DFT results

formula	space group	method	remark	magnetic moment per atom [μB/atom]
TiGa₂S₄	P3̄m1	r²SCAN+rVV10	the magnetic order is undecided	0.00
alpha-calcium pentafluoroaluminate	C2/c	r²SCAN	-	0.00